Computed values

CF3C(O)2CHC(CF3)O decomposition (CF3C(O)2CHC(CF3)O* → hfac* + O*) on Ir(100) (hfac: hexafluoroacetylacetonate) was studied in rev-vdW-DF2, where its stretched C-O bond length in the TS geometry (bond breaking) equals 2.00 Å, its ν‡ (magnitude of the imaginary frequency, fixed slab) equals 125 cm⁻¹, its net adsorbate charge at the transition state from Bader analysis equals -1.60 e and its E_ZPE(TS) − E_ZPE(IS) equals -0.02 eV.